Computed values

## olivine-type Mg<sub>2</sub>SnSe<sub>4</sub>
r²SCANh results
V/N: 25.2 Å³/atom